Simulation summary

Crystal & Space group & System & Theory & Remark & Hole mass (harmonic mean over directions) [m_e] \\
\hline
MgLi$_2$SiTe$_4$ & I-42m & - & r2SCAN-L & doubtful & 1.083 \\
WO3 & Pm-3m & at 5 GPa & MS-B86bl & doubtful & 1.672 \\
MgCd$_2$Cl$_6$ & C2/m & on the lattice of MgZn2Cl6 & r2SCAN+rVV10 & doubtful & 2.263 \\
K$_5$AgO$_2$Se & P4/mmm & +2% uniaxial strain along [001], other dimensions held & GGA-PBEsol & doubtful & 2.164 \\
C$_{16}$H$_{12}$Se$_2$ & P2$_1$/c & - & r2SCAN+D3(BJ) & - & 5.000 \\
Mo3WS8 & Imm2 & - & r2SCAN+D3(BJ) & - & 0.714 \\
Pb$_3$WO$_6$ & Fm-3m & at 3 GPa & r²SCAN & - & 0.297 \\
MgPbHg2Te4 & I-42m & - & optB88-vdW & - & 0.600 \\